[DFT (r2SCAN)] La2Zr2O5S2 [I4/mmm, No. 139]: K_0 = 128 GPa
[HSE06+D3] Na4SrBi2 [Fd-3m]: formation energy = -0.62 eV/atom
[DFT (r2SCAN)] CsGaSi7Te12 [P1], temperature: 300: r2SCAN Boltzmann-transport lattice thermal conductivity κ_l along the best-conducting direction at 300 K = 0.15 W/m·K, average lattice thermal conductivity κ_L at 300 K without isotope scattering (Boltzmann transport equation, r2SCAN) = 0.14 W/m·K, relative weight of four-phonon processes in the scattering of heat-conducting phonons at 300 K (r2SCAN Boltzmann transport) = 33.1 %, phonon mean-free-path at a normalised accumulated thermal conductivity of 0.5 at 300 K (Peierls–Boltzmann equation, r²SCAN) = 1.2 nm, a-axis lattice thermal conductivity at 300 K (r2SCAN, phonon BTE) = 0.14 W/m·K, b-axis lattice thermal conductivity at 300 K from the Boltzmann transport equation with r2SCAN = 0.15 W/m·K
[DFT (r2SCAN)] BaCaCd2Sn2P4 [R3m, No. 160], (11-20) facet: surface energy γ = 0.59 J m⁻²
[r2SCAN+U] Tl3MnO4 [P63]: ρ = 7.25 g/cm3, energy above the lowest-energy combination of other phases = 54 meV per atom
[DFT (r2SCAN)] LaFe6Ni2TlSb24 [R-3]: K_0 = 92 GPa
[DFT (r2SCAN)] ZnGa3ON3 [P3m1], temperature: 300, grain: 20: r2SCAN Boltzmann-transport lattice thermal conductivity κ_l along the best-conducting direction at 300 K = 87.61 W/m·K, average lattice thermal conductivity κ_L at 300 K without isotope scattering (Boltzmann transport equation, r2SCAN) = 85.50 W/m·K, relative weight of four-phonon processes in the scattering of heat-conducting phonons at 300 K (r2SCAN Boltzmann transport) = 5.7 %, phonon mean-free-path at a normalised accumulated thermal conductivity of 0.5 at 300 K (Peierls–Boltzmann equation, r²SCAN) = 379.0 nm, a-axis lattice thermal conductivity at 300 K (r2SCAN, phonon BTE) = 87.61 W/m·K, b-axis lattice thermal conductivity at 300 K from the Boltzmann transport equation with r2SCAN = 87.61 W/m·K
[DFT (r2SCAN)] CuBe [P2_13, No. 198], spin-orbit: if heavy: α²F-weighted log-average phonon energy from r2SCAN, including any correction for SOC = 19.8 meV, defect-free London length λ_L calculated with r2SCAN, including the spin-orbit correction if any = 36 nm, coherence length ξ of the defect-free superconductor from r2SCAN, with any correction for spin-orbit interaction = 110 nm, spread of the SC gap Δ(k) over the FS (r2SCAN, incl. any SOC correction) = 63 %, product λ⟨ω²⟩ of EPC constant and mean square phonon frequency in r2SCAN, with any SOC correction = 789 meV²